Y2Ni3ZnGe4 in P-4m2, at 12 GPa by DFT-HSE06 -> calculated energy band gap 0.00 eV
Nb7Cr intermetallic in #139 by HSE12s -> calculated energy band gap 0.00 eV
barium scandium hafnium oxide (BaSc2HfO6) in #123, using the BaAl2HfO6 cell parameters by mBJ -> calculated energy band gap 2.72 eV
InGa6P7 in I-4m2, +2% biaxial strain in the (110) plane by DFT-HSE06 -> calculated energy band gap 1.99 eV